Simulation summary

crystal, space group, system, method, remark, net moment change per monovacancy (ΔM_vac) [Bohr magnetons]
Cu2CdSiS4, Pmn21, neutral S vacancy, HSE06 hybrid DFT, -, 0.00
orthorhombic scandium rhodium silicide ScRhSi, No. 62, neutral rhodium vacancy, r2SCAN meta-GGA, -, 0.00
hexagonal Tm-Pt-Ga compound TmPt3Ga2, No. 194, neutral gallium vacancy, r2SCAN meta-GGA, 4f moments left out, 0.00
SbAs3Te6, Cm, neutral Te vacancy, r2SCAN+rVV10, -, 0.00